Simulation summary

- Zr4FeGa in P4/mcc, neutral gallium self-interstitial (Ga_{i}), 24-atom supercell, referenced to the pure elements: DFT-LDA (remark: doubtful: it includes the strain energy of another functional's geometry) ΔEf -0.64 eV
- CaScCuSe3 in Cmcm, substitutional platinum impurity at the copper site (PtCu), 1-in-6 replacement: r²SCAN+rVV10 substitutional energy 1.16 eV
- TiAu2 in I4/mmm, substitutional silver impurity at the gold site (AgAu), 1-in-18 replacement: r2SCAN meta-GGA substitutional energy 0.66 eV
- Cu2Sb-type MnAlGe in P4/nmm, V substituting for Mn, 1 in 8: PBEsol+DMFT maximum long-time d-shell magnetic moment in the paramagnetic phase 2.259 μB, largest instantaneous d-shell magnetic moment 2.755 μB
- Sc6IrO12 in R-3: r²SCAN+D3(BJ) magnetization M 0.16 μB/atom
- Ti2WMoS8 in Pmm2, neutral sulfur vacancy (VS) (next to 2 Mo and 1 Ti), supercell size: 24 atoms: rVV10 N(E) within ~0.4 eV of EF 0.504 states/eV per atom
- Ti2PtCuAl2 in P-6m2: EAM (force field) elastic constant C44 8.67 GPa, Poisson's ratio (Voigt–Reuss–Hill average) 0.403, polycrystalline P-wave velocity 4.124 km/s, transverse elastic wave velocity in the polycrystal 1.662 km/s, elastic Debye temperature θD 222.6 K
- LiTiFePt(110) in F-43m, slab thickness = 6.2 Å: DFT-LDA N(E) within ~0.2 eV of EF 1.071 states/eV per atom, spin polarization near the Fermi level -55.09 %, maximum site-projected spin moment 2.142 μB